At the DFT (PBE) level, Ga2AlN3 in Cm, monoclinic ((001) plane strained biaxially by +1.5%, remaining dimensions unchanged) shows a strain-induced change in total energy of 6.411 meV per atom and an average in-plane normal stress (+ tensile, − compressive) of 6.000 GPa.
According to DFT-LDA, Sn3GeO4 in Cm, monoclinic has a directionally averaged hole effective mass (harmonic mean) of 0.869 m₀.